Simulation summary

Crystal, Case, Functional, Remark, Result
the aqueous cleavage of the Si-N bond of Si(NHSiH3)(OH)2-NHSiH3 (a cluster model of silicon nitride) by OH⁻, "3 further explicit waters, etchant at 1 mol/L, associative path", r2SCAN-D4/SMD//B3LYP-D4, this method missed its lab check, "Gibbs energy of the reactant complex relative to the separated reactants (25 °C) -17.4 kJ/mol; Gibbs energy of the first transition state relative to the separated reactants (Si-O forms, 25 °C) 47.4 kJ/mol; Gibbs energy of the first intermediate relative to the separated reactants (adduct, 25 °C) 15.7 kJ/mol; Gibbs energy of the second transition state relative to the separated reactants (H transfer, 25 °C) 37.6 kJ/mol; Gibbs energy of the second intermediate relative to the separated reactants (adduct, 25 °C) 29.3 kJ/mol; Gibbs energy of the third transition state relative to the separated reactants (Si-N breaks and H transfer, 25 °C) 29.8 kJ/mol"
aqueous cleavage of the Ge-Ge bond of GeH2(GeH3)-GeH3 (a cluster model of germanium) by HF with acetic acid, "explicit solvation by 3 extra waters, 1 molar etchant in preassociated form, direct channel, not via an adduct", ωB97M-V/SMD//B3LYP-D4, this method missed its lab check, "Gibbs energy of the reactant complex relative to the separated reactants (25 °C) 26.8 kJ/mol; Gibbs energy of the transition state relative to the separated reactants (Ge-F forms, Ge-Ge breaks and 2 H transfers, 25 °C) 156.1 kJ/mol; Gibbs energy of the product complex relative to the separated reactants (25 °C) 29.5 kJ/mol"
aqueous reaction in which water splits the Si-N bond of SiH3-NHSiH3 (a molecular model of polysilazane or H-rich nitride), "associative pathway in pure water, 3 extra explicit H2O", PBE0-D3(BJ)/SMD//B3LYP-D4, this method missed its lab check, "Gibbs energy of the reactant complex relative to the separated reactants (25 °C) 17.9 kJ/mol; Gibbs energy of the first transition state relative to the separated reactants (Si-O forms and 4 H transfers, 25 °C) 88.2 kJ/mol; Gibbs energy of the first intermediate relative to the separated reactants (adduct, 25 °C) 9.9 kJ/mol; Gibbs energy of the second transition state relative to the separated reactants (Si-O forms, 25 °C) 90.0 kJ/mol; Gibbs energy of the second intermediate relative to the separated reactants (adduct, 25 °C) 73.3 kJ/mol; Gibbs energy of the product complex relative to the separated reactants (25 °C) -7.4 kJ/mol"
"Al–O bond scission in Al(OH)F(H2O)-OAl(OH)2(H2O), a molecular model of Al2O3, via acidic hydrolysis with H3O⁺ in water", "extra explicit H2O: 3, etchant: 1 mol/L, reaction type: hydrolysis", PBE0-D3(BJ)/SMD//B3LYP-D4, "this method missed its lab check; includes the metal's uptake of water; the metal may hold too few waters; forms with a further bridge, which can be much lower, were left out", "Gibbs energy of the reactant complex relative to the separated reactants (25 °C) -52.3 kJ/mol; Gibbs energy of the transition state relative to the separated reactants (Al-O breaks, 25 °C) 4.0 kJ/mol; Gibbs energy of the product complex relative to the separated reactants (25 °C) -14.9 kJ/mol"
Si–Cl bond cleavage by OH⁻ in aqueous solution in the Si(OSiH3)(OH)2-Cl cluster model of SiO2 with residual Cl, "microsolvated by 3 additional H2O, c(etchant) = 1 mol/L, direct path without an adduct", DLPNO-CCSD(T)/CBS//B3LYP-D4 plus ωB97M-V/SMD solvation, this method missed its lab check, "Gibbs energy of the reactant complex relative to the separated reactants (25 °C) -29.5 kJ/mol; Gibbs energy of the transition state relative to the separated reactants (Si-O forms and Si-Cl breaks, 25 °C) 22.4 kJ/mol; Gibbs energy of the product complex relative to the separated reactants (25 °C) -118.1 kJ/mol"
acid-promoted hydrolysis of the Si–C linkage in Si(OH)2F–CH2SiH3 (model compound for SiC or SiCO) with aqueous H3O⁺, "microsolvated by 3 additional H2O, c(etchant) = 1 mol/L, direct path without an adduct", LC-ωPBE-D3(BJ)/SMD//B3LYP-D4, "this method missed its lab check; probably too high, as the hydronium must stay beside the bond", "Gibbs energy of the reactant complex relative to the separated reactants (25 °C) 33.7 kJ/mol; Gibbs energy of the first transition state relative to the separated reactants (H transfer, 25 °C) 172.5 kJ/mol; Gibbs energy of the intermediate relative to the separated reactants (with the bond whole, 25 °C) 168.5 kJ/mol; Gibbs energy of the product complex relative to the separated reactants (25 °C) -27.2 kJ/mol"
H3O⁺-assisted hydrolysis of Si(OH)3–CH3 (a cluster mimicking low-k organosilica) at the Si–C bond in water, "1 M etchant, +3 explicit H2O, dissociative route", LC-ωPBE-D3(BJ)/SMD//B3LYP-D4, "this method missed its lab check; probably too high, as the hydronium must stay beside the bond", "Gibbs energy of the reactant complex relative to the separated reactants (25 °C) 28.1 kJ/mol; Gibbs energy of the first transition state relative to the separated reactants (Si-C breaks and H transfer, 25 °C) 179.9 kJ/mol; Gibbs energy of the intermediate relative to the separated reactants (with the bond broken and nothing in its place, 25 °C) 141.1 kJ/mol; Gibbs energy of the product complex relative to the separated reactants (25 °C) -39.1 kJ/mol"
the aqueous cleavage of the Zr-O bond of ZrF3-OZr(OH)3 (a cluster model of ZrO2) by HCl, "3 further explicit waters, etchant at 1 mol/L, its parts already together, a path on which the metal first binds the new group", LC-ωPBE-D3(BJ)/SMD//B3LYP-D4, "this method missed its lab check; includes the metal's uptake of water; the metal may hold too few waters; forms with a further bridge, which can be much lower, were left out", "Gibbs energy of the reactant complex relative to the separated reactants (25 °C) -94.5 kJ/mol; Gibbs energy of the first transition state relative to the separated reactants (Zr-Cl forms, 25 °C) -79.0 kJ/mol; Gibbs energy of the intermediate relative to the separated reactants (with the bond whole and a new group other than water on the metal, 25 °C) -129.2 kJ/mol; Gibbs energy of the second transition state relative to the separated reactants (Zr-O breaks, 25 °C) -71.9 kJ/mol; Gibbs energy of the product complex relative to the separated reactants (25 °C) -89.2 kJ/mol"